Hf4GaC2P in P-6m2; DFT-r2SCAN; main component V_zz of the EFG tensor at Ga: -16.5 ×10²¹ V/m²; Ga-site field-gradient asymmetry parameter: 0.00; abs(C_Q) for Ga: 68.3 MHz; Ga NQR frequency ν_NQR (highest line): 34.1 MHz; main component V_zz of the EFG tensor at C: 0.23 ×10²¹ V/m²; C-site field-gradient asymmetry parameter: 0.00
SrAg3Ge2 in C2/m; DFT-r2SCAN; main component V_zz of the EFG tensor at Sr: 0.38 ×10²¹ V/m²; Sr-site field-gradient asymmetry parameter: 0.45; abs(C_Q) for Sr: 2.79 MHz; Sr NQR frequency ν_NQR (highest line): 0.457 MHz
V5Ru6Rh in Immm; DFT-r2SCAN; main component V_zz of the EFG tensor at Rh: 1.31 ×10²¹ V/m²; Rh-site field-gradient asymmetry parameter: 0.85
HfMn10Si2 in Cmcm; DFT-r2SCAN; main component V_zz of the EFG tensor at Hf: -4.51 ×10²¹ V/m²; Hf-site field-gradient asymmetry parameter: 0.67; abs(C_Q) for Hf: 367 MHz; Hf NQR frequency ν_NQR (highest line): 75.0 MHz; main component V_zz of the EFG tensor at Si: -3.43 ×10²¹ V/m²; Si-site field-gradient asymmetry parameter: 0.83